First-principles data

Formula	Space group	System	Method	Remark	Electronic density of states near the Fermi level (within about 0.2 eV) [states/eV per atom]
SnPdRhHf (110) surface	F$\bar{4}$3m	4.6 Å film	HSE03	-	0.592
AuPdV	I4mm	-	PBEsol+SOC	-	0.996
MgSc5Pt4	P4/mmm	-	HSE12s	doubtful	0.505
GaIrYLa (010) surface	Amm2	6.2 Å film	DFT-HSE06	-	0.701
Pd$_{3}$NbZr$_{4}$ (110) surface	P4/mmm	9.6 Å film	DFT-HSE06	-	0.852
BiSb$_{2}$Te$_{4}$	R$\bar{3}$m	two-dimensional (2D) nanosheet, 2 layers	BEEF-vdW	-	0.452
Mo$_{2}$VTiN$_{4}$ (11$\bar{2}$0) surface	P$\bar{6}$m2	7.0 Å film	DFT-r2SCAN	-	0.530
Al$_{2}$ZnBa (11$\bar{2}$0) surface	R$\bar{3}$m	8.6 Å film	DFT-HSE06	-	0.472